Calculated properties

Q: What does optB88-vdW give for an As dopant on a Se site (site 4 of 6) in TiHf₃S₂Se₆ (P3m1, no. 156) (1 of 18 replaced) (remark: doubtful: it includes the strain energy of another functional's geometry)?
A: The substitution energy is 2.08 eV.

Q: What does MACE-MPA-0 (machine-learned potential) give for a P dopant on an O site (5-fold site) in Ir₃Ca₅O₁₂ (P6̄2m, no. 189) (1 of 24 replaced)?
A: The substitution energy is 5.19 eV.